Calculated properties

Crystal & Case & Theory & Result \\
\hline
first transition state in the aqueous cleavage of the Si-C bond of Si(CH2SiH3)2F-CH2SiH3 (a cluster model of SiC or SiCO) by acid hydrolysis with H3O⁺ & 3 further explicit waters, etchant at 1 mol/L, direct path with no adduct; at this point: 2 H transfers & ωB97M-V/SMD//B3LYP-D4 & WBI(Si–C_leaving) 0.59; q$_{IAO}$(central Si) 1.70 e; IAO atomic charge on the departing C atom -1.09 e \\
second transition state in the aqueous cleavage of the Si-C bond of Si(OH)3-CH=CH2 (a cluster model of a low-k film, as made or after a plasma) by acid hydrolysis with H3O⁺ & 3 further explicit waters, etchant at 1 mol/L, direct path with no adduct; at this point: Si-O forms and Si-C breaks & ωB97M-V/SMD//B3LYP-D4 & WBI(Si–C_leaving) 0.14; q$_{IAO}$(central Si) 1.93 e; IAO atomic charge on the departing C atom -0.24 e; Wiberg index of the developing Si···O bond 0.05 \\
intermediate in the aqueous cleavage of the Si-C bond of Si(OH)F2-CH3 (a cluster model of a low-k organosilicate) by HF & 3 further explicit waters, etchant at 1 mol/L, associative path; at this point: adduct & ωB97M-V/SMD//B3LYP-D4 & WBI(Si–C_leaving) 0.80; q$_{IAO}$(central Si) 1.94 e; IAO atomic charge on the departing C atom -0.94 e \\
first transition state in the aqueous cleavage of the Si-C bond of SiF-CH2 at a corner of the cage Si4(CH2)6, whose other corners bear H (a cluster model of SiC) by OH⁻ & 3 further explicit waters, etchant at 1 mol/L, associative path; at this point: Si-O forms & ωB97M-V/SMD//B3LYP-D4 & WBI(Si–C_leaving) 0.80; q$_{IAO}$(central Si) 1.58 e; IAO atomic charge on the departing C atom -1.08 e; Wiberg index of the developing Si···O bond 0.24 \\
second transition state in the aqueous cleavage of the Si-C bond of Si(OH)3-CH2SiH3 (a cluster model of SiC or SiCO) by acid hydrolysis with H3O⁺ & 3 further explicit waters, etchant at 1 mol/L, dissociative path; at this point: Si-C breaks and H transfer & ωB97M-V/SMD//B3LYP-D4 & WBI(Si–C_leaving) 0.16; q$_{IAO}$(central Si) 1.95 e; IAO atomic charge on the departing C atom -0.94 e \\
intermediate in the aqueous cleavage of the Si-C bond of Si(OH)3-CH3 (a cluster model of a low-k organosilicate) by water & 3 further explicit waters, in pure water, associative path; at this point: adduct & ωB97M-V/SMD//B3LYP-D4 & WBI(Si–C_leaving) 0.76; q$_{IAO}$(central Si) 1.78 e; IAO atomic charge on the departing C atom -0.92 e \\
second transition state in the aqueous cleavage of the Si-C bond of SiF3-CH3 (a cluster model of a low-k organosilicate) by HF & 2 further explicit waters, etchant at 1 mol/L, associative path; at this point: Si-O forms, Si-C breaks and 2 H transfers & ωB97M-V/SMD//B3LYP-D4 & WBI(Si–C_leaving) 0.45; q$_{IAO}$(central Si) 2.04 e; IAO atomic charge on the departing C atom -0.87 e \\
the first intermediate in the aqueous cleavage of the Si-C bond of Si(NH2)3-CH2SiH3 (a cluster model of SiCN) by HF2⁻ & 3 further explicit waters, etchant at 1 mol/L, associative path; at this point: adduct & ωB97M-V/SMD//B3LYP-D4 & WBI(Si–C_leaving) 0.74; q$_{IAO}$(central Si) 1.71 e; IAO atomic charge on the departing C atom -1.11 e; Wiberg index of the Si–F bond just formed 0.47 \\
the transition state in the aqueous cleavage of the Si-C bond of Si(CH3)3-CH3 (a cluster model of a low-k organosilicate) by F⁻ & 3 further explicit waters, etchant at 1 mol/L, direct path with no adduct; at this point: Si-F forms, Si-C breaks and 2 H transfers & ωB97M-V/SMD//B3LYP-D4 & WBI(Si–C_leaving) 0.21; q$_{IAO}$(central Si) 1.53 e; IAO atomic charge on the departing C atom -0.99 e; Wiberg index of the developing Si···F bond 0.46 \\
the first transition state in the aqueous cleavage of the Si-C bond of Si(OH)3-CH2SiH3 (a cluster model of SiC or SiCO) by HF & 1 further explicit water, etchant at 1 mol/L, dissociative path; at this point: Si-C breaks and 2 H transfers & ωB97M-V/SMD//B3LYP-D4 & WBI(Si–C_leaving) 0.48; q$_{IAO}$(central Si) 1.94 e; IAO atomic charge on the departing C atom -1.09 e \\
second transition state in the aqueous cleavage of the Si-C bond of SiF3-CH3 (a cluster model of a low-k organosilicate) by water & 3 further explicit waters, in pure water, associative path; at this point: Si-C breaks and 2 H transfers & ωB97M-V/SMD//B3LYP-D4 & WBI(Si–C_leaving) 0.44; q$_{IAO}$(central Si) 1.98 e; IAO atomic charge on the departing C atom -0.88 e \\
the second transition state in the aqueous cleavage of the Si-C bond of Si(NH2)3-CH2SiH3 (a cluster model of SiCN) by acid hydrolysis with H3O⁺ & 3 further explicit waters, etchant at 1 mol/L, associative path; at this point: Si-O forms and 2 H transfers & ωB97M-V/SMD//B3LYP-D4 & WBI(Si–C_leaving) 0.74; q$_{IAO}$(central Si) 1.65 e; IAO atomic charge on the departing C atom -1.09 e; Wiberg index of the developing Si···O bond 0.31 \\
first transition state in the aqueous cleavage of the Si-C bond of Si(OH)3-CH3 (a cluster model of a low-k organosilicate) by HF with H3O⁺ & 3 further explicit waters, etchant at 1 mol/L, its parts already together, associative path; at this point: Si-F forms and 3 H transfers & ωB97M-V/SMD//B3LYP-D4 & WBI(Si–C_leaving) 0.80; q$_{IAO}$(central Si) 1.82 e; IAO atomic charge on the departing C atom -0.93 e; Wiberg index of the developing Si···F bond 0.21 \\
first transition state in the aqueous cleavage of the Si-C bond of Si(OH)2F-CH2SiH3 (a cluster model of SiC or SiCO) by water & 3 further explicit waters, in pure water, associative path; at this point: Si-O forms and 3 H transfers & ωB97M-V/SMD//B3LYP-D4 & WBI(Si–C_leaving) 0.72; q$_{IAO}$(central Si) 1.82 e; IAO atomic charge on the departing C atom -1.12 e; Wiberg index of the developing Si···O bond 0.54 \\
the first transition state in the aqueous cleavage of the Si-C bond of Si(OH)3-CH=CH2 (a cluster model of a low-k film, as made or after a plasma) by OH⁻ & 3 further explicit waters, etchant at 1 mol/L, associative path; at this point: Si-O forms & ωB97M-V/SMD//B3LYP-D4 & WBI(Si–C_leaving) 0.76; q$_{IAO}$(central Si) 1.77 e; IAO atomic charge on the departing C atom -0.59 e; Wiberg index of the developing Si···O bond 0.23 \\
second transition state in the aqueous cleavage of the Si-C bond of Si(OH)3-CH2SiH3 (a cluster model of SiC or SiCO) by OH⁻ & 4 further explicit waters, etchant at 1 mol/L, associative path; at this point: Si-C breaks and H transfer & ωB97M-V/SMD//B3LYP-D4 & WBI(Si–C_leaving) 0.17; q$_{IAO}$(central Si) 1.89 e; IAO atomic charge on the departing C atom -1.25 e \\